Computed values

With PET-OMAD-S+D3(BJ) (machine-learned potential), we obtain for MgZn₅S₃Te₃ (P3m1) a C44 of 20.39 GPa, a ν_H of 0.329, a polycrystalline P-wave velocity of 4.360 km s⁻¹, a polycrystalline transverse sound velocity of 2.202 km s⁻¹ and an elastic Debye temperature θ_D of 257.4 K.
Calculations on Zr₃VS₂Se₆ (P3m1) with hybrid DFT (HSE06) yield a total magnetic moment per atom of 0.08 μB per atom.